Computed values

[DFT-r2SCAN] V3Mo2 [R-3m], -1.5% uniaxial strain along [0001]: DOS near E_F (about ±0.2 eV) = 0.910 states/eV per atom, elastic strain energy = 1.618 meV/atom, uniaxial stress σ (positive in tension) = -1.860 GPa
[DFT-PBEsol] Ga4PAs2Sb [P-42m]: bulk modulus B = 67 GPa
[HSEsol] rhombohedral RbInO₂ [No. 160], in the unit cell of KInO₂: computed lowest direct band-gap energy E_dir = 4.306 eV
[PET-OMat-S (machine-learned potential)] cubic Co₂Si (dicobalt silicide) [No. 225], (001)-plane biaxial strain: -2%: elastic strain energy = 9.118 meV/atom, average of the two in-plane principal stresses (tension taken as positive) = -6.036 GPa
[rSCAN] orthorhombic CuPtSn₈ [No. 21] (remark: doubtful: it includes the strain energy of another functional's geometry): heat of formation = 0.0 eV per atom
[DFT-PBEsol] monoclinic lutetium oxide fluoride: heat of formation = -3.9 eV per atom
[DFT-HSE06] Ca2Mg3Pd2 [C2/m] (remark: without LO-TO splitting): highest optical phonon frequency at Γ = 263 cm^-1
[vdW-DF2] orthorhombic Sc₂Si₃ [No. 43]: computed energy gap = 0.0 eV